Computed values

interstitial Cl in amorphous In-Ga-Zn oxide (In:Ga:Zn = 2:1:2), mean over sites
functional: HSE06
remark: a learned potential made the glass; not checked against measurements; a lower hop is often missed; one hop doesn't show how mobile it is
lowest E_m for one Cl hop, q = -1: 1.33 eV

the aqueous cleavage of the Sc-N bond of ScF2(H2O)-NHSc(OH)2(H2O) (a cluster model of ScN) by F⁻, 3 further explicit waters, etchant at 1 mol/L, a path on which the metal first binds the new group
functional: r2SCAN-D4/SMD//B3LYP-D4
remark: this method missed its lab check; the change with temperature is unreliable; the metal has fewer neighbors than in many solids, so may react far more easily than its film; the metal may hold too few waters; ωB97M-V's barriers on metals are below measured ones; forms with a further bridge, which can be much lower, were left out
log10 of the reaction rate per bond in 1/s from the Eyring equation at 80 °C with 1 M etchant: 6.1